DFT results

We ran r²SCAN+rVV10 on the (110) facet of IrNiSi (space group F4̄3m) (film thickness 11.5 Å) and found that its D(E) averaged from about 0.2 eV below to about 0.2 eV above E_F is 0.545 states/eV per atom.
We ran DFT-PBEsol on Ni₂Cu₇ (space group P3̄1m) and found that its E_form is 0.0 eV per atom.
When a freestanding sheet of V₃S₂ (space group I4/mmm) (1-layer) is calculated with MS-B86bl, the electron work function is 4.2 eV.
When the (112̄0) facet of CoNiSn₄ (space group R3̄m) (film thickness 4.3 Å) is calculated with r²SCAN+rVV10, the D(E) averaged from about 0.2 eV below to about 0.2 eV above E_F is 0.624 states/eV per atom.
When NbGa (space group I4₁/amd) is calculated with PET-OMAD-S (machine-learned potential), the elastic stiffness constant C44 is 58.51 GPa, the ν_H is 0.286, the v_L (polycrystal) is 5.581 km/s, the speed of sound (shear waves, polycrystal) is 3.053 km/s and the Debye characteristic temperature from elastic data is 400.0 K.
When the (100) facet of La₂Sc₂BiSb (space group I4mm) (film thickness 9.0 Å) is calculated with AM05, the D(E) averaged from about 0.2 eV below to about 0.2 eV above E_F is 1.519 states/eV per atom.
When substitutional gold on the zinc site (12-fold site) in AgCu₄Zn₈ (space group C2/m) (1 of 16 replaced) is calculated with DFT-HSE06, the ΔE_sub is -0.2 eV.
We ran DFT-PBEsol on the (110) facet of Ti₂Ta₂NbRu₅ (space group P4/mmm) (film thickness 8.6 Å) and found that its D(E) averaged from about 0.2 eV below to about 0.2 eV above E_F is 0.710 states/eV per atom.